formula, symmetry, system, functional, remark, Fermi-contact hyperfine coupling a for silicon-29 [MHz], ²⁹Si dipolar hyperfine coupling T (A∥ = a_iso + 2T) [MHz]
elemental silicon, -, "substitutional Rh dopant, charge 0, spin 1/2, about C3v symmetry, nucleus: Si with 1 Rh at 2.30 Å and 3 Si at 2.35 to 2.39 Å, 3.9 Å from the atom with the most spin, mean of 3 alike", r2SCAN on HSE06 geometries, sensitive to the k-mesh; the isotropic part lacks core polarization, -4.51, -2.53
4H-carborundum, "P6_3mc, no. 186", "N on the C site paired with P on the C site, 4H polytype, charge +1, spin 1/2, on the hexagonal site of C and the hexagonal site of C, about C1 symmetry, nucleus: Si with 3 C at 1.87 to 1.89 Å and 1 N at 1.90 Å, 2.74 Å from the atom with the most spin", hybrid DFT (HSE06), sensitive to the k-mesh; the isotropic part lacks core polarization, 3.46, -5.56